Task: estimate the a mean-field microkinetic model on r²SCAN+rVV10//rev-vdW-DF2 (worse than guessing on published processes) result for Ru deposition on an Ru(0001) substrate by thermal ALD with sequential exposures to Ru(2,3-dimethyl-1,3-butadiene)(CO)3 and H2O (doses: 10 Pa for 2 s then 100 Pa for 10 s, with 5 s purges, dmbd: 2,3-dimethylbutadiene) (remark: this model missed its lab check; the model has no sink for the precursor's carbon, so any that stays limits growth; no growth of Ru, with solid C favoured; that may be false, as this functional puts deposition too far uphill).
Answer: net Ru growth per cycle at 200 °C 0.00 atoms/nm²